At the DFT (PBEsol) level, an interstitial calcium atom in ferroelectric orthorhombic HfO2 (most stable configuration on the diffusion path) (remark: depends on the cell's size; a rival form or path lies close; not checked against measurements) shows a lowest principal value of the elastic dipole tensor for q = +2, EF = E_VBM (positive = expansive) of 22.0 eV, a median eigenvalue of Pij for q = +2 and EF = Ev (positive = lattice expansion) of 25.8 eV and a largest principal value of the elastic dipole tensor in charge state +2 with the Fermi level at the VBM (positive for lattice expansion) of 29.3 eV.